Computed values

1. YSc2GaN4 (space group #139): r²SCAN theoretical electronic band gap 0.90 eV
2. SnGe3Si2N8 (space group #6), +0.8% [100] uniaxial strain: PBEsol volume per atom 12.4 Å^3/atom
3. SnGeS2 (space group Cm): revPBE ΔEf -0.29 eV per atom
4. LuEu2Rh2Si3 (space group #63): PBE+U ΔEf -0.74 eV per atom
5. RuCuAl (space group #216), under biaxial strain of -1.5% in the (111) plane: PBE a-axis lattice constant 5.667 Å, density 7.001 g/cc, average distance from each atom to its closest neighbor 2.448 Å, minimum first-shell coordination distance d_min of Ru 2.449 Å, longest Ru–neighbour distance in the first coordination sphere 2.469 Å, out-of-plane strain normal to (111) 2.414 %
6. Pb2TiSnO6 (space group Pmm2), -0.5% biaxial strain in the (001) plane: B3LYP theoretical electronic band gap 3.46 eV
7. BaSnO2 (space group #28), lattice parameters set to PbSnO2 values: r²SCAN theoretical minimum direct band gap 2.318 eV
8. SnSi11 (space group #21), under biaxial strain of +0.8% in the (001) plane: GFN1-xTB (tight binding) near-Fermi-level density of states (DOS, window half-width ≈ 0.4 eV) 0.510 states/eV per atom, total energy per atom referenced to zero strain 1.710 meV/atom, mean in-plane stress (negative in compression) 1.959 GPa
9. TaNbCN (space group #160): PBE near-Fermi-level density of states (DOS, window half-width ≈ 0.2 eV) 0.295 states/eV per atom, average Fermi velocity 7.874 10⁵ m/s
10. Sb4SeTe5 (space group #12), -0.5% [100] uniaxial strain: LDA a-axis lattice constant 19.62 Å, lattice parameter b 4.215 Å, unit cell dimension c 7.299 Å, density 6.675 g/cc, average distance from each atom to its closest neighbor 2.992 Å, minimum first-shell coordination distance d_min of Te 2.976 Å
11. Li2SbNbO6 (space group #38): SevenNet-0 (machine-learned potential) volume per atom 15.0 Å^3/atom
12. ZnSnO2 (space group #99), under 2 GPa: PBE+D3(BJ) (remark: without LO-TO splitting) highest phonon wavenumber at q = 0 (without LO–TO splitting) 524 1/cm
13. MoReS4 (space group #6), under biaxial strain of +1% in the (001) plane: PBE+D3(BJ) theoretical electronic band gap 0.00 eV
14. Zr2PtNiSn2 (space group R3m), +1.5% uniaxial strain along [1-100]: r²SCAN hole effective mass (harmonic mean over directions) 0.528 m_e
15. wurtzite gallium mononitride, lattice parameters set to AlN values: PBE lowest optical phonon frequency at Γ (imaginary shown as negative) 130.4 1/cm, relative permittivity εr (electronic contribution, averaged over directions) 5.458, zero-frequency electronic refractive index (directional average) 2.336, birefringence (ne − no) 0.021 [measured: unstrained GaN (P63mc): electronic permittivity = 5.35; unstrained GaN (wurtzite, P63mc): refractive index = 2.33 (visible range)]
16. V2CO (space group R-3m), +2% biaxial strain in the (0001) plane: PBE DOS(EF) 0.558 states/eV per atom, average Fermi velocity 3.742 10⁵ m/s, mean in-plane stress (negative in compression) 8.968 GPa